Calculated properties

monoclinic indium aluminum oxide InAlO3 in Cm, no. 8, under biaxial strain of +2% in the (010) plane, other dimensions fixed | PBEsol | calculated minimum vertical band gap 1.676 eV
germanium selenide (GeSe), ultrathin sheet, +6% equibiaxial in-plane strain | r2SCAN | calculated minimum vertical band gap 1.705 eV
monoclinic lithium silver fluoride Li2AgF3 in C2/m, no. 12 | HSE06@PBE | calculated minimum vertical band gap 4.107 eV
triclinic Mg4SnGeSi2N8 in P1, no. 1, +2% strain along the [001] axis, no transverse cell relaxation | HSE06+D3(BJ) | calculated minimum vertical band gap 4.051 eV